We ran vdW-DF-cx+U on MoO8WZr (P3m1, #156) (remark: doubtful: the cell and its end members may not have kept one structure) and found that its alloy formation enthalpy from the P-3m1 parent compounds ZrMo2O8 and ZrW2O8 is 0.321 meV per atom.